First-principles data

LAK on r2SCAN geometries predicts that a Zn atom (bonded to 4 O at 1.90 to 2.25 Å) in amorphous Ga-Zn mixed oxide with a molar Ga-to-Zn ratio of 1:2 (defect-free, quenched sample 2) (remark: such values missed their lab check; a learned potential made the glass) has an electric quadrupole interaction constant C_Q(⁶⁷Zn) of -26.4 MHz. ωB97M-V//PBE0-D3(BJ) predicts that gaseous RuHF5 (remark: a species has a lower, rearranged form) has an electronic ground-state spin multiplicity of 3. transition-state theory on rev-vdW-DF2 on r2SCAN+rVV10 geometries gives a single NH3 molecule on freestanding graphene with a pore formed by removing one six-carbon ring and substituting N for the 6 edge atoms (remark: not checked against measurements; rough, by a factor of ten or more; no tunnelling) a log10(k/s⁻¹) for crossing the permeation barrier, per pore, from the gas at 1 bar and 25 °C of 3.3 and a log10(k/s⁻¹) for crossing the permeation barrier, per pore, from the gas at 1 bar and 400 °C of 4.2. r2SCAN+rVV10 gives the reaction Al-O + H2O → Al-OH + H-O of one molecule with one Al-O bond in MgAl2O4 glass (at one 1.83 Å bond picked for a low transition state, with the attacked Al bonded to 4 O, and the leaving O to 3 Al at angles of 112° and 131° to the bond, at the transition state) (remark: a learned potential made the glass; other bonds change too) an imaginary frequency ωi of the unstable mode in an otherwise rigid glass of 258 1/cm, an Al–O distance (attacked atom to leaving atom) of 3.10 angstrom, a separation between the Al under attack and the incoming molecule's O of 2.09 angstrom, an O(molecule)–H(transferred) distance of 1.00 angstrom and a distance d(O–H) between the leaving and transferred atoms of 1.67 angstrom. PBEsol ΔSCF on r2SCAN+rVV10 geometries predicts that a surface Ru atom (bonded to H, 6 Al and 4 Ru, and to S of the adsorbate; 0.2 Å above the adsorbate-free surface's top heavy atom) beside reacted EtSH (split into C2H5S (on Ru) and H (on Ru)) on bare RuAl(110) surface (coverage 1.00 per nm²) (remark: its lab check passed, but had no case like this; other products may be lower) has an EB(Ru 3d5/2) − EB(substrate Ru 3d5/2) of 0.40 eV. r2SCAN on HSE06 geometries predicts that a native N interstitial in wurtzite GaN (charge 0, spin 1/2, about Cs symmetry, nucleus: Ga with 4 N at 1.92 to 1.95 Å, 4.56 Å from the atom with the most spin, mean of 2 alike) has a nuclear quadrupole coupling constant (NQCC) of gallium-69 of 5.15 MHz and an atomic spin population (Voronoi partitioning) of 0.002 electrons. r2SCAN+rVV10 gives Si substituting for Se in 2H-Se2W a Bader charge of the Si atom in charge state 0 of 0.26 e, a Bader charge of the Si atom in charge state -1 of 0.07 e and a Bader charge of the Si atom in charge state -2 of -0.05 e. RPBE predicts that Re at a substitutional site in fcc Ag (remark: the same calculation in PBEsol missed its lab check) has a diagonal component of the isotropic elastic dipole tensor, P11 = P22 = P33 (positive for lattice expansion) of -2.0 eV. DFT (r2SCAN) gives an O atom (bonded to 2 In and 1 Ga; 3.03 Å from the defect) at an O vacancy (charge 0; the missing O was bonded to 1 In and 2 Ga; nearest metals Ga at 1.5 Å, Ga at 1.7 Å, In at 2.4 Å, In at 3.2 Å and Ga at 3.6 Å) in amorphous InGaZnO4 cooled from the melt at 3 K/ps (remark: such values missed their lab check; a learned potential made the glass) a nuclear quadrupole coupling constant C_Q of ¹⁷O of 4.65 MHz and an asymmetry parameter η of the electric field gradient tensor of 0.81. r2SCAN-D4//ωB97X-D3(BJ) gives the gas-phase dissociative electron attachment e⁻ + Rh(EtCp)(cod) → Rh(EtCp)⁻ + cod (cod: 1,5-cyclooctadiene) (remark: not checked against measurements) a thermochemical threshold Eth(0 K) of 3.18 eV. scalar-relativistic MP2 gives the N + Sr system (two neutral atoms in free space) (lowest electronic state found, relative to the separate atoms) (remark: not checked against measurements; less sure, as one determinant describes the pair poorly) an interaction energy at a separation of 1 Å of 42.68 eV. r2SCAN+rVV10//rev-vdW-DF2 predicts that the conversion of Al(N(CH3)2)Cl(ad) to AlCl(ad) + N(CH3)2(ad) on the mixed Al/Sc termination of Al3Sc(111) (remark: this method puts whole depositions too far uphill) has a surface reaction energy ΔE, each adsorbate in its own cell of 0.31 eV. hybrid DFT (HSE06) gives Cu substituting for Si in 4H-CSi (on the 2b site with 4 C neighbours at a mean 1.89 Å) a dNN(Cu–C) at q = +1 of 2.00 angstrom, a copper displacement from the lattice site in the +1 charge state of 0.01 angstrom, a dNN(Cu–C) at q = 0 of 2.01 angstrom, a copper displacement from the lattice site in the 0 charge state of 0.01 angstrom, a dNN(Cu–C) at q = -1 of 1.98 angstrom and a copper displacement from the lattice site in the -1 charge state of 0.06 angstrom. r2SCAN+rVV10//rev-vdW-DF2 predicts that the splitting of surface-bound SiH into hydrogen and silicon adatoms on the (110) face of molybdenum precovered with 6.2 bromine atoms per square nanometer (1.12 nm² cell) (remark: the same calculation in rev-vdW-DF2 missed its lab check on clean surfaces' barriers) has an Ea from the adsorbed reactant of 0.56 eV, a transition-state energy relative to the separately adsorbed products of 0.67 eV and a transition-state destabilization relative to the clean surface, both energies referenced to the gas (positive = less stable) of 0.66 eV. rev-vdW-DF2 predicts that Mo/N-terminated β-Mo2N(001) covered with atomic phosphorus (1.08 nm² cell) (remark: not checked against measurements) has an average formation energy per adsorbate at a coverage of 18.5 nm⁻², relative to gas-phase PH3 and H2 of -0.66 eV. r2SCAN ΔSCF predicts that an O atom (neighbours Ga at 1.95 Å (which has 5 O), Ga at 1.99 Å (5 O), Ga at 2.01 Å (5 O), Ga at 2.08 Å (6 O)) in amorphous phase of In-Ga-Zn-O with 1:4:1 cation stoichiometry (defect-free, quenched sample 2) (remark: not checked against measurements; a learned potential made the glass) has an oxygen 1s core-level binding energy minus its mean value in the film without defects of 0.25 eV. HSE06 ΔSCF gives the mean line of the regular O atoms inside the amorphous HfO2 in a stack of amorphous HfO2/amorphous In3GaZn2O8 heterostructure (remark: one small model of the interface; includes this model's interface dipole) an O 1s photoelectron binding energy Eb (from the a-In3GaZn2O8 valence-band top, scale anchored to one experimental line) of 527.68 eV. B2GP-PLYP-D3(BJ)//ωB97X-D3(BJ) gives the gas-phase dissociative electron attachment e⁻ + MoCp2Cl2 → MoCpCl2 + Cp⁻ (remark: not checked against measurements) a thermochemical threshold Eth(0 K) of 1.30 eV. transition-state theory on r2SCAN+rVV10 gives one H2O molecule in Si27C18O45H54 model of organosilicate glass (SiCOH) with a methyl-to-silicon ratio of 2:3 (at one cell's bottleneck, in a ring of 7 Si and 7 O atoms, centred 2.22 Å from the nearest atom of the undisturbed glass, closest contact H to H 1.95 Å) (remark: not checked against measurements; the glass is a bond-switching model; a lower path may be missing; uncertain by an order of magnitude or more; a real film may be far more permeable) a log₁₀ gas permeability in mol·m/(m²·s·Pa), that cell, dilute limit, 200 °C of -16.1 and a log₁₀ gas permeability in mol·m/(m²·s·Pa), that cell, dilute limit, 400 °C of -15.7. DFT (r2SCAN) predicts that an O atom (bonded to 1 In and 3 Zn; 3.32 Å from the defect) at an O vacancy holding one H (charge -1; as H on metal; the missing O was bonded to 3 In and 1 Zn; nearest metals In at 1.7 Å, Zn at 2.0 Å, Zn at 2.2 Å, Zn at 2.7 Å and Zn at 3.0 Å) in amorphous In-Zn mixed oxide with a molar In-to-Zn ratio of 1:3 (remark: not checked against measurements; a learned potential made the glass; it may ionize in a larger cell; metals trap two of the electrons, and in HSE06 such forms are almost never as stable as charge +1; without the cell's charged background, about 0.2 eV higher per unit of positive charge; with the core hole its sign may differ) has an O 1s XPS binding energy shift (initial-state approximation) referenced to the mean of all O sites in the defect-free film of -0.34 eV and an O 1s binding energy shift without final-state effects, relative to the same atom in the absence of the defect of 0.01 eV. hybrid DFT (HSE06) predicts that interstitial H near the Si3N4/Si(001) interface (0.5 Å into the Si from interface 1, bonded to 1 N at charge +1, bonded to 2 Si at charge -1) (remark: one site in one model) has a total spin moment in charge state -1 of 0.00 μB, a minimum bond length at the H atom (H–Si bond), charge state -1 of 1.61 angstrom and a Q(H) from IAO analysis, charge state -1 of -0.26 e. PBE0-D3(BJ)//ωB97X-D3(BJ) gives gaseous In(NH2) (name: amidoindium) (remark: not checked against measurements) a vertical ionization energy of 8.52 eV and an adiabatic ionization energy (AIE) of 7.81 eV. HSE06-D3(BJ)//r2SCAN+rVV10 gives the reaction Ga(acac)* + F* + Sn(acac)2(g) → Ga(acac)2* + SnF(acac)(g) at a top Ga atom (originally bonded to 5 F) on five-coordinate site of GaF3(01-12) (2.01 nm² cell) (remark: not checked against measurements; a state may be metastable) a ΔE of ligand uptake of 0.07 eV. r2SCAN+rVV10 gives the NbN/Ga0.67Sc0.33N/NbN stack in short circuit ((0001)-oriented wurtzite film, N-terminated (111) electrodes) (8 cation planes thick, ordered alloy with zigzag chains of the rarer cation, rock-salt NbN strained to fit the film, abrupt single-domain model) (remark: not checked against measurements; the electrode is strained by up to 6.2%; an electrode reconstructed) a zero-field Pz of the mid-film structure (layered hexagonal reference) of 113.9 μC/cm², an electric displacement at the centre of the film of 112.2 μC/cm² and a strain normal to the interface at the film's mid-thickness, taking bulk with the same in-plane lattice as zero of 0.2 %. DFT (r2SCAN) predicts that a Ga atom (bonded to 4 O; 3.16 Å from the defect) at an O vacancy holding one H (charge -1; as H on metal; the missing O was bonded to 1 Ga and 3 Zn; nearest metals Ga at 1.6 Å, Zn at 1.6 Å, Ga at 2.0 Å, Ga at 3.2 Å and Ga at 3.3 Å) in amorphous phase of In-Ga-Zn-O with 1:3:2 cation stoichiometry (remark: not checked against measurements; a learned potential made the glass; it may ionize in a larger cell; metals trap two of the electrons, and in HSE06 such forms are almost never as stable as charge +1; without the cell's charged background, about 0.2 eV higher per unit of positive charge; with the core hole its sign may differ) has a Ga 1s XPS binding energy shift (initial-state approximation) referenced to the mean of all Ga sites in the defect-free film of -0.03 eV and a Ga 1s binding energy shift without final-state effects, relative to the same atom in the absence of the defect of -0.09 eV. DFT (LDA) predicts that the Sr2HfO4 member of the Ruddlesden-Popper homologous series ((001) film at 0% biaxial strain, space group P42/ncm, the ideal Ruddlesden-Popper cell's axes a ≤ b, single domain at 0 K and fixed strain) (remark: not checked against measurements) has a ΔD/(ε0 ΔE) normal to the film between E = ±1 MV/cm of 14.1, a through-thickness polarization induced by a 1 MV/cm field of 1.16 μC/cm² and a stored energy density at an out-of-plane field of 1 MV/cm of 0.58 J/cm³. detailed balance with unit sticking on rev-vdW-DF2 predicts that Al(CH3CH(CH2)CH3)3 adsorbed on Al/Ni-terminated NiAl(110) (remark: this method missed its lab check on binding energies; some starts fell apart, so it may be short-lived) has a common logarithm of the desorption rate coefficient k_des in s⁻¹ at 200 °C of 5.8, a common logarithm of the desorption rate coefficient k_des in s⁻¹ at 300 °C of 8.0 and a common logarithm of the desorption rate coefficient k_des in s⁻¹ at 400 °C of 9.6. r2SCAN ΔSCF on HSE06 geometries gives a Ge atom (bonded to 4 Si at 2.35 to 2.37 Å; 2.8 Å into the Si0.75Ge0.25 from the interface) in a stack of SiO2 on strained Si0.75Ge0.25(110) lattice-matched in plane to Si (remark: atoms' shifts narrowly missed their lab check; one small model of the interface) a Ge 2p chemical shift from the average binding energy in the bulk-like region of the Si0.75Ge0.25 of -0.11 eV. transition-state theory on optB88-vdW//r2SCAN+rVV10 gives the reaction O-H* + MoO2Cl2 → O-MoO2Cl* + HCl at a full inhibitor layer of bis(dimethylamino)dimethylsilane (bound by SiMe2(NMe2)2 + H* → SiC4H12N* + C2H7N; 0.7 per nm²) on model SiOCH: methylated a-SiO2, 2.8 Si-CH3 nm⁻², 1.4 OH nm⁻² (1.45 nm² cell, gas at 10 Pa) (remark: not checked against measurements; one patch of a glass that a learned potential made; the slab may have a lower form; with estimated vibrations) an Arrhenius activation energy of the reaction from the adsorbed state at 400 °C of 0.99 eV, a lg(k/s⁻¹) for the reaction starting from the adsorbed state, 400 °C of 5.1, a log10 of the back-reaction rate constant in s⁻¹ at 400 °C of 8.5, an Arrhenius-form activation energy for release of the gaseous product from the surface at 400 °C of 0.29 eV, a log10 of the desorption rate constant of the gaseous product in s⁻¹ at 400 °C of 12.7 and a log10 of the reaction probability at 400 °C of -7.6. rev-vdW-DF2 gives MoO2Cl(ads) on Mo5Si3(110) with Si termination a maximum Mo–O bond distance in the adsorbate of 2.10 angstrom. transition-state theory on ωB97M-V//r2SCAN+rVV10 predicts that the reaction O-H* + Ru(EtCp)2 → O-Ru(EtCp)* + EtCpH (Ru(EtCp)2 = bis(ethylcyclopentadienyl)ruthenium) at a full inhibitor layer of butylphosphonic acid (bound by BuPO3H2 + OH* → PC4H10O3* + H2O; 5.4 per nm²), less one molecule per cell, on a-Al2O3 with a surface OH coverage of 7.2 per nm² (1.11 nm² cell, gas at 10 Pa) (remark: not checked against measurements; a structure isn't fully relaxed; from a constrained structure, not a true saddle; one patch of a glass that a learned potential made; the final products' energy is unknown; the reference layer relaxed to a lower form; the slab has a lower form; with estimated vibrations) has a log10 of the net turnover frequency in s⁻¹ at 150 °C, neglecting competing reactions of -62.5, a log10 of the net turnover frequency in s⁻¹ at 250 °C, neglecting competing reactions of -51.0 and a log10 of the net turnover frequency in s⁻¹ at 350 °C, neglecting competing reactions of -43.2. DFT (r2SCAN) predicts that an Cu atom dissolved interstitially in amorphous Ta2O5 (charge +1, mean over cells) (remark: a learned potential made the glass) has a QTAIM charge of Cu at the start of migration of 0.81 e, a total magnetisation at the starting point of the migration path of 0 μB, a nearest-neighbour distance of Cu in the initial state of migration of 1.88 angstrom and a distortion energy of the amorphous matrix in the initial state of migration of 0.56 eV.